Calculated properties

Compound & Case & Method & Remark & Reaction barrier measured from the adsorbed reactant [eV] \\
\hline
the reaction Si2H6* → SiH3SiH2* + H* on Rh(111) precovered with 2.5 Me-amd per nm² & 1.57 nm² cell, Me-amd: N,N'-dimethylacetamidinate & optB88-vdW//rev-vdW-DF2 & the same calculation in rev-vdW-DF2 missed its lab check on clean surfaces' barriers; it may split as it lands; the saddle has no imaginary mode on a rigid slab; the saddle is mainly another motion than the bond's breaking; further bonds break past the saddle & 0.20 \\
decomposition of surface-bound CH3CHOH to surface-bound CH3COH and hydrogen adatom on Pt(111) & - & optB88-vdW//rev-vdW-DF2 & the same calculation in rev-vdW-DF2 missed its lab check & 0.54 \\
reaction MoCp(CO)2(NO)* → Mo(CO)2(NO)* + (Cp)* on Mo(110) precovered with 4.6 NH per nm² & 1.75 nm² surface supercell & optB88-vdW//rev-vdW-DF2 & the same calculation in rev-vdW-DF2 missed its lab check on clean surfaces' barriers; an adsorbed state may be short-lived; the barrier may be far too high, as the path may not begin at the reactant's lowest pose; DFT didn't follow the whole path & 2.57 \\
surface reaction AlHI* → AlH* + I* over η2-CuAl(001) (Al/Cu termination, b < c < a setting) & - & optB88-vdW//rev-vdW-DF2 & the same calculation in rev-vdW-DF2 missed its lab check & 0.25 \\